DFT results

Cs3Ag3As2 (space group R-3m), temperature: 600, doping: 19 by a constant relaxation time in PBEsol → thermopower at n = 10¹⁹ cm⁻³ and T = 600 K within the constant scattering time approximation -381 μV/K, Seebeck coefficient at 600 K and a hole concentration of 10¹⁹ cm⁻³ in the constant relaxation time approximation 523 μV/K
K2AgBi (space group Cmcm), temperature: 600, doping: 19 by a constant relaxation time in PBEsol → thermopower at n = 10¹⁹ cm⁻³ and T = 600 K within the constant scattering time approximation -197 μV/K, Seebeck coefficient at 600 K and a hole concentration of 10¹⁹ cm⁻³ in the constant relaxation time approximation 582 μV/K